{"compound": "a-InGaZnO (In:Ga:Zn = 1:1:2)", "system": "O atom (neighbours Ga at 1.92 Å (which has 4 O), Zn at 1.99 Å (4 O), Zn at 2.06 Å (4 O), In at 2.28 Å (6 O); 2.36 Å from the defect) at an O vacancy holding one H (charge +1; as H on metal; the missing O was bonded to 2 Ga and 1 Zn; nearest metals Ga at 1.7 Å, Ga at 1.9 Å, Zn at 2.0 Å, In at 3.2 Å and Zn at 3.4 Å)", "method": "HSE06 on r2SCAN geometries", "remark": "such values missed their lab check; a learned potential made the glass", "quadrupole coupling C_Q of ¹⁷O [MHz]": 2.43, "field-gradient asymmetry η": 0.21}
{"compound": "low-density non-crystalline InGaZnO4 (mass density 4.75 g/cm³)", "system": "O atom (bonded to 2 Ga and 1 Zn at 1.80 to 2.12 Å), defect-free, quenched sample 6", "method": "r2SCAN with semicore states", "remark": "such values missed their lab check; a learned potential made the glass; the sign means little, as η is near 1", "quadrupole coupling C_Q of ¹⁷O [MHz]": 5.35}
{"compound": "amorphous indium gallium oxide with an atomic In:Ga ratio of 1:1", "system": "O atom (bonded to 3 In and 1 Ga at 1.88 to 2.33 Å), defect-free, quenched sample 1", "method": "LAK on r2SCAN geometries", "remark": "such values missed their lab check; a learned potential made the glass", "quadrupole coupling C_Q of ¹⁷O [MHz]": -2.26}
{"compound": "a-InGaZnO (In:Ga:Zn = 10:1:1)", "system": "O atom (bonded to 3 In at 2.06 to 2.15 Å), defect-free, quenched sample 1", "method": "r2SCAN meta-GGA", "remark": "such values missed their lab check; a learned potential made the glass", "quadrupole coupling C_Q of ¹⁷O [MHz]": 2.53, "field-gradient asymmetry η": 0.78}